First-principles data

GGA-PBEsol run on ordered Cd0.25Hg0.75S0.75Se0.25 [No. 160] finished: lattice parameter a = 4.199 angstrom, c = 41.16 angstrom, ρ_calc = 7.051 g cm⁻³, average nearest-neighbor distance = 2.553 angstrom
GGA-PBEsol run on Cs2TiF4Cl2 [No. 12], at 3 GPa finished: lattice parameter a = 10.46 angstrom, b-axis length = 6.692 angstrom, c = 6.693 angstrom, ρ_calc = 4.258 g cm⁻³, average nearest-neighbor distance = 2.251 angstrom, minimum first-shell distance around Ti = 1.858 angstrom
r2SCAN+D3(BJ) run on PdPtSn2S8 [No. 2], +3.6% biaxial strain in the (100) plane finished: lattice parameter a = 5.809 angstrom, b-axis length = 7.431 angstrom, c = 7.432 angstrom, ρ_calc = 5.111 g cm⁻³, average nearest-neighbor distance = 2.445 angstrom, minimum first-shell distance around S = 2.404 angstrom
r²SCAN run on BaHN [No. 107] finished: lattice parameter a = 4.058 angstrom, c = 6.348 angstrom, ρ_calc = 4.839 g cm⁻³, average nearest-neighbor distance = 1.538 angstrom, average distance d_avg from Ba to the 10 nearest atoms = 2.866 angstrom
r²SCAN run on BaHfAs2O8 [No. 12], at 16 GPa finished: lattice parameter a = 7.464 angstrom, b-axis length = 5.459 angstrom, c = 7.485 angstrom, ρ_calc = 6.552 g cm⁻³, average nearest-neighbor distance = 1.772 angstrom, longest O bond length in the first coordination shell = 1.680 angstrom
HSE run on Ba2CaMoO6 [No. 12] finished: lattice parameter a = 10.24 angstrom, b-axis length = 5.909 angstrom, c = 5.942 angstrom, ρ_calc = 5.737 g cm⁻³, average nearest-neighbor distance = 2.114 angstrom, lattice angle β of the conventional cell = 125.3 °
r²SCAN run on ordered InTa0.5Nb0.5O4 [No. 3], +1.5% biaxial strain in the (010) plane finished: lattice parameter a = 4.923 angstrom, b-axis length = 5.710 angstrom, c = 5.240 angstrom, ρ_calc = 7.121 g cm⁻³, average nearest-neighbor distance = 1.967 angstrom, minimum first-shell distance around Ta = 1.901 angstrom
r²SCAN run on Sr2NiCuSb2 [P-6m2] finished: lattice parameter a = 4.406 angstrom, c = 9.191 angstrom, ρ_calc = 5.815 g cm⁻³, average nearest-neighbor distance = 2.829 angstrom, minimum first-shell distance around Cu = 2.544 angstrom, longest Cu bond length in the first coordination shell = 2.544 angstrom